Calculated properties

MACE-MPA-0 (machine-learned potential) gives TiZrBa2O6 in Pmm2 (-1.5% biaxial strain in the (001) plane) a strain energy of 6.172 meV per atom and an average in-plane stress (σxx + σyy)/2 (tensile > 0) of -4.575 GPa.

GFN1-xTB (tight binding) gives Ti4C3N in R-3m (-2.25% biaxial strain in the (0001) plane, other dimensions held) a strain energy of 19.18 meV per atom and an average in-plane stress (σxx + σyy)/2 (tensile > 0) of -15.23 GPa.

MEAM (force field) gives NiCoFe in Imm2 (-2% uniaxial strain along [100]) a strain energy of 2.971 meV per atom and a uniaxial stress (tension positive) of -4.333 GPa.

PET-OMat-S (machine-learned potential) gives Co3RuGeSi3 in R3 (+0.75% biaxial strain in the (0001) plane) a strain energy of 1.406 meV per atom and an average in-plane stress (σxx + σyy)/2 (tensile > 0) of 2.498 GPa.

GGA-PBE gives BST 50/50 in P4/mmm (-1.2% biaxial strain in the (100) plane) a strain energy of 4.059 meV per atom and an average in-plane stress (σxx + σyy)/2 (tensile > 0) of -4.112 GPa.

MACE-MPA-0 (machine-learned potential) predicts that AlGaNP in Pmm2 (+1% uniaxial strain along [100], other dimensions held) has a strain energy of 0.815 meV per atom and a uniaxial stress (tension positive) of 1.698 GPa.

MACE-MPA-0 (machine-learned potential) predicts that PtRu5NbTa in Pmm2 (-2% biaxial strain in the (001) plane) has a strain energy of 15.92 meV per atom and an average in-plane stress (σxx + σyy)/2 (tensile > 0) of -8.697 GPa.

r²SCAN+D3(BJ) gives BiSb3SeTe5 in Cm (-2% biaxial strain in the (001) plane) a strain energy of 6.614 meV per atom and an average in-plane stress (σxx + σyy)/2 (tensile > 0) of -1.666 GPa.

PET-OMat-S (machine-learned potential) gives L11 CuPt (+1% uniaxial strain along [0001]) a strain energy of 0.927 meV per atom and a uniaxial stress (tension positive) of 2.229 GPa.

PBE+D3(BJ) predicts that MoTiS4 in P-3m1 (+1.5% biaxial strain in the (0001) plane) has a strain energy of 5.346 meV per atom and an average in-plane stress (σxx + σyy)/2 (tensile > 0) of 3.460 GPa.

PET-MAD-S 1.6+D3(BJ) (machine-learned potential) gives Al3AsSb2 in P3m1 (+3% biaxial strain in the (11-20) plane, other dimensions held) a strain energy of 19.75 meV per atom and an average in-plane stress (σxx + σyy)/2 (tensile > 0) of 3.731 GPa.

PET-OMat-S (machine-learned potential) gives Nb3Sr2BaO9 in P4/mmm (+1.6% biaxial strain in the (110) plane) a strain energy of 5.662 meV per atom and an average in-plane stress (σxx + σyy)/2 (tensile > 0) of 4.054 GPa.

rigid-ion Morse (force field) predicts that Sn3Sr2BaO9 in P4/mmm (+3% biaxial strain in the (001) plane, other dimensions held) has a strain energy of 25.62 meV per atom and an average in-plane stress (σxx + σyy)/2 (tensile > 0) of 9.215 GPa.

GFN1-xTB (tight binding) gives GaAl5P3As3 in P3m1 (-2% biaxial strain in the (0001) plane) a strain energy of 8.238 meV per atom and an average in-plane stress (σxx + σyy)/2 (tensile > 0) of -3.138 GPa.

r2SCAN meta-GGA gives Sn3GeSi2N8 in Pm (+1.5% biaxial strain in the (100) plane, other dimensions held) a strain energy of 6.178 meV per atom and an average in-plane stress (σxx + σyy)/2 (tensile > 0) of 5.105 GPa.

rev-vdW-DF2 gives Sn6S in P-31c (-1% biaxial strain in the (0001) plane) (remark: doubtful) a strain energy of 1.491 meV per atom.